First-principles data

## amorphous oxide of In and Ga in the atomic ratio 3:1, Ga atom (bonded to 4 O at 1.80 to 1.90 Å), defect-free, quenched sample 3
HSE06 on r2SCAN geometries results
remark: such values missed their lab check; a learned potential made the glass
quadrupole coupling C_Q of ⁷¹Ga: 21.2 MHz

## amorphous oxide of In and Ga in the atomic ratio 1:5, Ga atom (bonded to 4 O at 1.85 to 1.89 Å) (the higher in coupling of 2 such), defect-free, quenched sample 2
DFT (r2SCAN) results
remark: such values missed their lab check; a learned potential made the glass
quadrupole coupling C_Q of ⁷¹Ga: 20.9 MHz
field-gradient asymmetry η: 0.67

## amorphous indium gallium zinc oxide with an atomic ratio of In:Ga:Zn = 3:1:1, Ga atom (bonded to 4 O; 2.57 Å from the defect) at interstitial H (charge +1; as a hydroxyl; nearest metals In at 2.5 Å, Ga at 2.6 Å, In at 2.7 Å, In at 2.7 Å and In at 2.8 Å)
DFT (r2SCAN) results
remark: such values missed their lab check; a learned potential made the glass
quadrupole coupling C_Q of ⁷¹Ga: -12.1 MHz
field-gradient asymmetry η: 0.33

## amorphous InGaZnO4 (a-InGaZnO4), Ga atom (bonded to 4 O; 3.80 Å from the defect) at an O vacancy (charge 0; the missing O was bonded to 2 In and 1 Zn; nearest metals Zn at 1.7 Å, In at 1.8 Å, In at 2.2 Å, Zn at 2.7 Å and Zn at 3.1 Å)
LAK on r2SCAN geometries results
remark: such values missed their lab check; a learned potential made the glass
quadrupole coupling C_Q of ⁷¹Ga: 14.1 MHz

## amorphous In-Ga-Zn oxide (In:Ga:Zn = 1:2:1), Ga atom (bonded to 4 O; 3.93 Å from the defect) at interstitial H (charge -1; as H on metal; nearest metals Zn at 1.7 Å, In at 2.0 Å, In at 2.6 Å, Zn at 3.0 Å and Ga at 3.1 Å)
HSE06 on r2SCAN geometries results
remark: such values missed their lab check; a learned potential made the glass; usually not the lowest form at this charge
quadrupole coupling C_Q of ⁷¹Ga: 21.2 MHz

## amorphous Ga2O3 (a-Ga2O3), Ga atom (neighbours O at 1.87, 1.88, 2.09 and 2.10 Å; H at 1.62 Å; nearest metal Ga at 3.03 Å; 1.62 Å from the defect) at an O vacancy holding two H (charge 0; as two H on metals; the missing O was bonded to 3 Ga; nearest metals Ga at 1.8 Å, Ga at 1.8 Å, Ga at 2.5 Å, Ga at 3.1 Å and Ga at 3.5 Å)
LAK on r2SCAN geometries results
remark: such values missed their lab check; a learned potential made the glass; the sign means little, as η is near 1
quadrupole coupling C_Q of ⁷¹Ga: 16.2 MHz
field-gradient asymmetry η: 0.93

## amorphous indium gallium zinc oxide with an atomic ratio of In:Ga:Zn = 1:3:2, Ga atom (bonded to 5 O; 3.57 Å from the defect) at interstitial H (charge -1; as H on metal; nearest metals Zn at 1.9 Å, In at 1.9 Å, Ga at 2.6 Å, In at 2.8 Å and Zn at 2.8 Å)
LAK on r2SCAN geometries results
remark: such values missed their lab check; a learned potential made the glass; usually not the lowest form at this charge; includes a lasting rearrangement of the glass; the sign means little, as η is near 1
quadrupole coupling C_Q of ⁷¹Ga: 14.8 MHz

## amorphous indium gallium zinc oxide with an atomic ratio of In:Ga:Zn = 2:1:2, Ga atom (bonded to 5 O at 1.81 to 2.13 Å), defect-free, quenched sample 2
r2SCAN with semicore states results
remark: such values missed their lab check; a learned potential made the glass
quadrupole coupling C_Q of ⁷¹Ga: 25.8 MHz

## amorphous oxide of In and Ga in the atomic ratio 2:1, Ga atom (bonded to 4 O; 2.72 Å from the defect) at an O vacancy holding one H (charge +1; as H on metal; the missing O was bonded to 2 In and 1 Ga; nearest metals In at 2.0 Å, In at 2.1 Å, Ga at 2.8 Å, In at 3.1 Å and Ga at 3.2 Å)
HSE06 on r2SCAN geometries results
remark: such values missed their lab check; a learned potential made the glass; includes a lasting rearrangement of the glass
quadrupole coupling C_Q of ⁷¹Ga: -21.0 MHz

## amorphous oxide of Ga and Zn in the atomic ratio 5:1, Ga atom (bonded to 4 O; 3.52 Å from the defect) at an O vacancy holding one H (charge -1; as H on metal; the missing O was bonded to 3 Ga; nearest metals Ga at 1.3 Å, Ga at 2.0 Å, Ga at 2.4 Å, Ga at 3.0 Å and Ga at 3.5 Å)
HSE06 on r2SCAN geometries results
remark: such values missed their lab check; a learned potential made the glass; metals trap two of the electrons, and in HSE06 such forms are almost never as stable as charge +1
quadrupole coupling C_Q of ⁷¹Ga: -16.4 MHz

## amorphous indium gallium zinc oxide with an atomic ratio of In:Ga:Zn = 1:4:1, Ga atom (bonded to 4 O; 3.65 Å from the defect) at an O vacancy holding one H (charge +1; as H on metal; the missing O was bonded to 1 In and 2 Ga; nearest metals Ga at 1.7 Å, Ga at 1.9 Å, In at 2.2 Å, Ga at 3.4 Å and In at 3.4 Å)
HSE06 on r2SCAN geometries results
remark: such values missed their lab check; a learned potential made the glass
quadrupole coupling C_Q of ⁷¹Ga: 13.6 MHz

## amorphous indium gallium zinc oxide with an atomic ratio of In:Ga:Zn = 10:1:1, Ga atom (bonded to 4 O; 3.90 Å from the defect) at interstitial H (charge +1; as a hydroxyl; nearest metals In at 2.5 Å, In at 2.6 Å, Zn at 2.8 Å, In at 3.1 Å and Ga at 3.3 Å)
HSE06 on r2SCAN geometries results
remark: such values missed their lab check; a learned potential made the glass
quadrupole coupling C_Q of ⁷¹Ga: -20.0 MHz

## amorphous indium gallium zinc oxide with an atomic ratio of In:Ga:Zn = 1:3:6, Ga atom (bonded to 4 O; 3.55 Å from the defect) at an O vacancy holding one H (charge -1; as H on metal; the missing O was bonded to 1 In, 1 Ga and 2 Zn; nearest metals Ga at 1.9 Å, Zn at 2.0 Å, Zn at 2.3 Å, In at 2.9 Å and Zn at 3.5 Å)
HSE06 on r2SCAN geometries results
remark: such values missed their lab check; a learned potential made the glass; it may ionize in a larger cell; metals trap two of the electrons, and in HSE06 such forms are almost never as stable as charge +1
quadrupole coupling C_Q of ⁷¹Ga: 24.8 MHz

## amorphous indium gallium zinc oxide with an atomic ratio of In:Ga:Zn = 2:1:1, Ga atom (bonded to 5 O at 1.86 to 2.33 Å), defect-free, quenched sample 6
DFT (r2SCAN) results
remark: such values missed their lab check; a learned potential made the glass
quadrupole coupling C_Q of ⁷¹Ga: 23.8 MHz
field-gradient asymmetry η: 0.32

## amorphous oxide of Ga and Zn in the atomic ratio 2:1, Ga atom (bonded to 4 O; 2.95 Å from the defect) at an O vacancy (charge +2; the missing O was bonded to 2 Ga and 1 Zn; nearest metals Zn at 2.6 Å, Ga at 2.9 Å, Ga at 3.0 Å, Ga at 3.1 Å and Ga at 3.2 Å)
DFT (r2SCAN) results
remark: such values missed their lab check; a learned potential made the glass
quadrupole coupling C_Q of ⁷¹Ga: -29.9 MHz
field-gradient asymmetry η: 0.73

## amorphous In-Ga-Zn oxide (In:Ga:Zn = 5:1:3), Ga atom (neighbours O at 1.93, 1.93, 1.99 and 2.03 Å; H at 1.66 Å; nearest metal Zn at 3.12 Å; 1.66 Å from the defect) at an O vacancy holding two H (charge 0; as two H on metals; the missing O was bonded to 3 In and 1 Ga; nearest metals Ga at 1.9 Å, In at 2.3 Å, In at 2.3 Å, In at 2.4 Å and In at 3.5 Å)
HSE06 on r2SCAN geometries results
remark: such values missed their lab check; a learned potential made the glass
quadrupole coupling C_Q of ⁷¹Ga: -17.2 MHz
field-gradient asymmetry η: 0.65

## amorphous indium gallium zinc oxide with an atomic ratio of In:Ga:Zn = 3:2:1, Ga atom (bonded to 5 O at 1.87 to 2.12 Å), defect-free, quenched sample 1
HSE06 on r2SCAN geometries results
remark: such values missed their lab check; a learned potential made the glass
quadrupole coupling C_Q of ⁷¹Ga: -15.1 MHz

## amorphous oxide of In and Ga in the atomic ratio 1:1, Ga atom (bonded to 4 O; 3.58 Å from the defect) at an O vacancy (charge 0; the missing O was bonded to 1 In and 2 Ga; nearest metals Ga at 1.5 Å, Ga at 1.6 Å, In at 2.3 Å, In at 3.5 Å and Ga at 3.6 Å)
HSE06 on r2SCAN geometries results
remark: such values missed their lab check; a learned potential made the glass; includes a lasting rearrangement of the glass; the sign means little, as η is near 1
quadrupole coupling C_Q of ⁷¹Ga: 15.3 MHz

## amorphous indium gallium zinc oxide with an atomic ratio of In:Ga:Zn = 3:1:2, Ga atom (with a share of the trapped electrons; neighbours O at 1.86, 1.88 and 1.97 Å; nearest metal In at 2.61 Å; 4.73 Å from the defect) at interstitial H (charge -1; as a hydroxyl; nearest metals In at 2.3 Å, In at 2.4 Å, In at 2.4 Å, In at 2.8 Å and In at 2.9 Å)
HSE06 on r2SCAN geometries results
remark: such values missed their lab check; a learned potential made the glass; it may ionize in a larger cell; metals trap two of the electrons, and in HSE06 such forms are almost never as stable as charge +1; the sign means little, as η is near 1
quadrupole coupling C_Q of ⁷¹Ga: 17.2 MHz
field-gradient asymmetry η: 0.99

## amorphous oxide of Ga and Zn in the atomic ratio 1:1, Ga atom (bonded to 5 O at 1.86 to 1.97 Å), defect-free, quenched sample 1
r2SCAN with semicore states results
remark: such values missed their lab check; a learned potential made the glass
quadrupole coupling C_Q of ⁷¹Ga: 14.7 MHz

## amorphous indium gallium zinc oxide with an atomic ratio of In:Ga:Zn = 4:2:3, Ga atom (bonded to 4 O at 1.83 to 1.88 Å), defect-free, quenched sample 3
LAK on r2SCAN geometries results
remark: such values missed their lab check; a learned potential made the glass
quadrupole coupling C_Q of ⁷¹Ga: -12.2 MHz

## amorphous indium gallium zinc oxide with an atomic ratio of In:Ga:Zn = 2:2:1, Ga atom (bonded to 5 O at 1.88 to 2.02 Å), defect-free, quenched sample 7
r2SCAN with semicore states results
remark: such values missed their lab check; a learned potential made the glass
quadrupole coupling C_Q of ⁷¹Ga: 8.7 MHz